{"formula": "glassy La0.1818Si0.1818O0.6364", "case": "fluorine interstitial (F_i), mean over sites, Fermi level at the valence band's top, against F2 molecules", "xc": "HSE", "remark": "this method failed its lab check; a learned potential made the glass", "formation energy in charge state -1 [eV]": -0.55}
{"formula": "glassy Se60Sb23Ga17", "xc": "r²SCAN+rVV10", "remark": "a learned potential made the glass", "harmonic heat capacity at 100 K [J g⁻¹ K⁻¹]": 0.207, "harmonic heat capacity at 150 K [J g⁻¹ K⁻¹]": 0.243, "harmonic heat capacity at 200 K [J g⁻¹ K⁻¹]": 0.260, "harmonic heat capacity at 250 K [J g⁻¹ K⁻¹]": 0.269, "harmonic heat capacity at 300 K [J g⁻¹ K⁻¹]": 0.274, "harmonic heat capacity at 400 K [J g⁻¹ K⁻¹]": 0.279}
{"formula": "glassy Se47Te34As19", "xc": "r²SCAN+rVV10", "remark": "a learned potential made the glass", "average Z*(As) [e]": 1.75, "average Z*(Se) [e]": -1.19, "average Z*(Te) [e]": 0.65}
{"formula": "glassy Hf0.5Zr0.34Al0.16O1.33N0.4", "xc": "r²SCAN+rVV10", "remark": "a learned potential made the glass", "average Z*(Al) [e]": 2.96, "average Z*(Hf) [e]": 4.88, "average Z*(N) [e]": -3.15, "average Z*(O) [e]": -2.56, "average Z*(Zr) [e]": 5.10}
{"formula": "melt-quenched amorphous Zr78Nb22", "xc": "r²SCAN", "remark": "a learned potential made the glass; this method failed its lab check", "κ_tot at 600 K [W/m-K]": 11.7}
{"formula": "glassy In2O3-SnO2-Al2O3 (45 mol% In2O3 and 7.6 mol% Al2O3, balance SnO2)", "xc": "r²SCAN", "remark": "a learned potential made the glass", "ε(0)": 15.304}
{"formula": "amorphous Si2N2O", "case": "Pb on Si's site, mean over sites", "xc": "HSE", "remark": "this method missed its lab check in oxides; a learned potential made the glass", "E_vert(0→-1) referenced to the valence band maximum [eV]": 3.92, "vertical trap depth below the conduction band edge for q = 0 → -1 [eV]": 0.76, "E_vert(-1→0) referenced to the valence band maximum [eV]": 1.10, "vertical trap depth below the conduction band edge for q = -1 → 0 [eV]": 3.45, "E_vert(-1→-2) referenced to the valence band maximum [eV]": 3.63, "vertical trap depth below the conduction band edge for q = -1 → -2 [eV]": 1.03}
{"formula": "glassy B0.1C0.45H0.45 (mass density 2.194 g cm⁻³)", "xc": "r²SCAN+rVV10", "remark": "a learned potential made the glass; the glass is under strong stress; this method failed its lab check; its conductivities tend to be low", "Allen-Feldman thermal conductivity at 600 K [W/m-K]": 1.95}